Calculated properties

DFT (r2SCAN) gives tetragonal Nb₃RuCN₂ (I4mm, no. 107) a lattice parameter along the a axis of 4.385 angstrom, a c-axis lattice parameter of 8.579 angstrom, a ρ of 8.454 g cm⁻³, a mean NN distance of 2.151 angstrom, a shortest bond length from N to its first coordination sphere of 2.125 angstrom and a maximum first-shell bond length around nitrogen of 2.198 angstrom.
DFT-PBEsol predicts that cubic Sr₂CaMoO₆ (Fm-3m, no. 225) (external pressure of 8 GPa) has an average electron effective mass of 0.78 mₑ.
DFT-PBE gives rhombohedral InGa₂AlO₆ (R3, no. 146) (under biaxial strain of -0.5% in the (0001) plane) an elastic strain energy of 0.812 meV atom⁻¹ and an average in-plane stress (tensile positive) of -2.165 GPa.
r²SCAN+D3(BJ) predicts that SrCaTi2O6 (I-42m) (+3% shear strain between [100] and [001]) has an elastic strain energy of 2.329 meV atom⁻¹ and a shear stress τ of 3.152 GPa.